When Na2PdH6 (space group Fm-3m) is calculated with r2SCAN, averaged at 300 K, the avg. mh* is 1.12 m₀. When tetragonal Zn2TeI2 (space group I-4m2, no. 119) is calculated with r2SCAN+rVV10, averaged at 300 K, the avg. mh* is 0.81 m₀. We ran r2SCAN, averaged at 300 K on 2H-WSeS and found that its avg. mh* is 0.74 m₀. We ran r2SCAN, averaged at 300 K on orthorhombic Nb2SrO4 (space group Pbcm, no. 57) and found that its avg. mh* is 0.69 m₀. When rhombohedral CrLiS2 (space group R3m, no. 160) is calculated with r2SCAN, averaged at 300 K, the avg. mh* is 2.56 m₀. When trigonal ZnMg2P2 (space group P3m1, no. 156) is calculated with a calculation of effective masses (r2SCAN on HSE06's structure, without spin-orbit coupling), the avg. mh* is 0.45 m₀, the DOS effective mass of electrons mde is 1.00 m₀, the minimum directional electron effective mass is 0.27 m₀, the largest principal value of the conduction-band effective mass tensor is 0.30 m₀, the CB to CB+1 separation ΔE at the CBM k-point is 1.22 eV and the density of states effective mass of holes mdh is 0.75 m₀. When monoclinic SnCrCsSe4 (space group Pm, no. 6) is calculated with r2SCAN+rVV10, averaged at 300 K, the avg. mh* is 1.04 m₀. We ran r2SCAN, averaged at 300 K on orthorhombic CuNa2P (space group Cmcm, no. 63) and found that its avg. mh* is 0.78 m₀. When trigonal SnTiO3 (space group P-31m, no. 162) is calculated with r2SCAN+rVV10, averaged at 300 K, the avg. mh* is 0.79 m₀. When monoclinic ZrCaNI3 (space group P2_1/c, no. 14) is calculated with r2SCAN+rVV10, averaged at 300 K, the avg. mh* is 1.72 m₀. When rhombohedral PbLi3Sb3Te7 (space group R3, no. 146) is calculated with r2SCAN+rVV10, averaged at 300 K, the avg. mh* is 0.37 m₀. We ran r2SCAN+D4, averaged at 300 K on trigonal GeBr2 (space group P-3m1, no. 164) and found that its avg. mh* is 1.39 m₀.